{"compound": "(0001)-oriented wurtzite Al0.67Sc0.33N between shorted (110)-oriented molybdenum electrodes", "system": "8 cation planes thick, ordered alloy with zigzag chains of the rarer cation, bcc Mo strained to fit the film, single domain, with Y in place of all the outermost cations at its top interface, polarized away from the top interface", "method": "PBEsol with a finer k-mesh on r2SCAN+rVV10 geometries", "remark": "the same calculation in HSE06 missed its lab check; carriers spilled into the film in r2SCAN+rVV10, so barriers and fields reflect a pinned band edge, not the interface", "Schottky barrier for electrons Φ_Bn (P away from the contact) [eV]": -0.45, "n-type Schottky barrier with polarisation pointing towards the interface [eV]": 1.31, "hole barrier height for polarization directed away from the interface [eV]": 3.36, "hole injection barrier at the electrode to which the polarization points [eV]": 1.60}